First-principles data

With LAK on r2SCAN geometries, we obtain for an O atom (bonded to 2 Ga; 3.09 Å from the defect) at an O vacancy (charge +2; the missing O was bonded to 2 In and 1 Zn; nearest metals Zn at 2.0 Å, In at 2.0 Å, In at 2.6 Å, Ga at 3.1 Å and Ga at 3.2 Å) in a-InGaZnO4 cooled at a rate of 270 × 10¹² K/s (remark: such values missed their lab check; a learned potential made the glass) a quadrupole coupling C_Q of ¹⁷O of 4.49 MHz.